[r2SCAN+rVV10//rev-vdW-DF2] C–O bond scission in cyclo[CH(O)CHCHCHCH]* to give C5H5* and O* on Ru(10-11) (remark: not checked against measurements): Δ_rE for separately adsorbed species = -1.35 eV
[rev-vdW-DF2] formation of cyclo[C(CH)CHCHCHCHCH]* and H* from cyclo[C(CH2)CHCHCHCHCH]* on the Mo(110) facet (remark: not checked against measurements): Δ_rE for separately adsorbed species = -0.13 eV